Computed values

Calculations on Rb3K3BaHfNb6O21 (P1) with DFT-r2SCAN yield a modulus of elasticity in shear of 49 GPa and an elastic modulus of 130 GPa.
Calculations on CsCdIBr2 (P4/mmm) with DFT-r2SCAN yield a modulus of elasticity in shear of 13 GPa and an elastic modulus of 33 GPa.
Calculations on BaSnGePN5 (P2_12_12_1) with r2SCAN+rVV10 yield a modulus of elasticity in shear of 62 GPa and an elastic modulus of 158 GPa.
Calculations on WRe3C2 (P-6m2) with DFT-r2SCAN yield a modulus of elasticity in shear of 273 GPa and an elastic modulus of 671 GPa.
Calculations on HfNbAs (Pnma) with DFT-r2SCAN yield a modulus of elasticity in shear of 93 GPa and an elastic modulus of 236 GPa.
With r2SCAN+U, we obtain for La3MnON4 (I4/mcm) a modulus of elasticity in shear of 73 GPa and an elastic modulus of 189 GPa.
Calculations on ZnBe4Te5 (I-4) with DFT-r2SCAN yield a modulus of elasticity in shear of 38 GPa and an elastic modulus of 94 GPa.
Calculations on Na2BaS4 (I4/mcm) with r2SCAN+rVV10 yield a modulus of elasticity in shear of 18 GPa and an elastic modulus of 47 GPa.
With r2SCAN+U, we obtain for Lu7BiMo4O24 (P1) a modulus of elasticity in shear of 53 GPa and an elastic modulus of 139 GPa.
With r2SCAN+rVV10, we obtain for BiTe (P-3m1) a modulus of elasticity in shear of 19 GPa and an elastic modulus of 48 GPa.
With DFT-r2SCAN, we obtain for MnPd2 (Immm) a modulus of elasticity in shear of 52 GPa and an elastic modulus of 140 GPa.
Calculations on CmScRh2 (P4/mmm) with DFT-r2SCAN yield a modulus of elasticity in shear of 36 GPa and an elastic modulus of 100 GPa.
Calculations on PtGa2V2Te7 (P63/mmc) with r2SCAN+D4 yield a modulus of elasticity in shear of 20 GPa and an elastic modulus of 50 GPa.
Calculations on Zn9Ga4Te11 (Pm) with DFT-r2SCAN yield a modulus of elasticity in shear of 25 GPa and an elastic modulus of 64 GPa.
With DFT-PBEsol, we obtain for YSc7O4 (R3m) a modulus of elasticity in shear of 48 GPa and an elastic modulus of 126 GPa.
With DFT-r2SCAN, we obtain for BaZn2Sb2 (P-3m1) a modulus of elasticity in shear of 18 GPa and an elastic modulus of 47 GPa.